Simulation summary

compound  space group  case  method  result
trigonal MnRu3Ga2  P-3m1  lattice fixed to that of MnNi3Ga2  OFR2  magnetic moment per atom 0.39 μB/atom
trigonal AlTe  P-3m1  -  LDA  V/N 29.8 Å³/atom